First-principles data

At the DFT (PBEsol) level, LiBaGaP2 (space group I-4m2) (-1% uniaxial strain along [001]) shows a cell parameter a of 3.982 Å, a cell parameter along the c axis of 12.94 Å, a mass density of 4.467 g/cm^3, a mean NN distance of 2.631 Å, a min. Ba–1NN distance of 3.342 Å and a longest Ba–neighbour distance in the first coordination sphere of 3.342 Å.